Computed values

hexagonal indium (In) in P6$_{3}$/m, (11$\bar{2}$0) surface plane, 8.8 Å film / r²SCAN / E$_{vac}$ − E$_{F}$ 3.93 eV [experiment: In (tetragonal, In type, I4/mmm): work function = 4.08 eV]
CoSn4 in I41/acd, (110) surface, 6.5 Å film / HSE12 / E$_{vac}$ − E$_{F}$ 4.40 eV
hexagonal Zn$_{3}$Ta in P6$_{3}$/mmc, (0001) surface plane, 6.7 Å film / r²SCAN / E$_{vac}$ − E$_{F}$ 4.36 eV
tetragonal PbYb in P4/mmm, (110) surface plane, 12.5 Å film / HSE / E$_{vac}$ − E$_{F}$ 3.36 eV
rhombohedral Pd$_{2}$PtTe$_{6}$ in R$\bar{3}$, (10$\bar{1}$1) surface plane, 11.3 Å film / GGA-PBEsol / E$_{vac}$ − E$_{F}$ 4.79 eV
trigonal AgCo$_{2}$Ru in P3m1, (11$\bar{2}$0) surface plane, 5.3 Å film / LDA / E$_{vac}$ − E$_{F}$ 4.42 eV
orthorhombic V$_{2}$TiC$_{2}$ in Immm, (010) surface plane, 4.0 Å film / HISS / E$_{vac}$ − E$_{F}$ 3.89 eV
tetragonal Ag$_{5}$Ti$_{2}$ in I4/mmm, (110) surface plane, 8.2 Å film / HSE / E$_{vac}$ − E$_{F}$ 3.86 eV
hexagonal Ta$_{2}$CN in P$\bar{6}$m2, (11$\bar{2}$0) surface plane, 5.9 Å film / HSE / E$_{vac}$ − E$_{F}$ 4.47 eV
ZrB12 in Fm-3m, (001) surface, 3.7 Å film / HSE / E$_{vac}$ − E$_{F}$ 6.10 eV
SrPdCuGe2(100) slab in I-4m2, slab thickness = 6.5 Å / LDA / E$_{vac}$ − E$_{F}$ 3.96 eV
tetragonal PdRu$_{4}$Si$_{5}$ in P4/mmm, (101) surface plane, 11.4 Å film / HSE / E$_{vac}$ − E$_{F}$ 4.58 eV
RhCu5 in R32, (10-10) surface, 3.8 Å film / r²SCAN / E$_{vac}$ − E$_{F}$ 4.59 eV
tetragonal IrCr$_{5}$ in P4/mmm, (110) surface plane, 4.0 Å film / SOGGA (remark: doubtful) / E$_{vac}$ − E$_{F}$ 4.89 eV
AlZr$_{2}$Si$_{2}$, (100) film, about 8 Å thick (on the ordered crystal's own axes), with Sn for the outermost Al / PBEsol+D3(BJ)-ATM / E$_{vac}$ − E$_{F}$ 4.26 eV
trigonal Al$_{2}$AgAu$_{2}$La in P$\bar{3}$m1, (10$\bar{1}$0) surface plane, 11.5 Å film / rev-vdW-DF2 / E$_{vac}$ − E$_{F}$ 4.51 eV